First-principles data

With DD-RSH-CAM, we obtain for the point defect F_O in brookite (TiO₂) (Wyckoff position 8c at (0.18, 0.51, 0.35)) (remark: further charges may be stable) an E_CBM - E(1+/0) of 0.52 eV.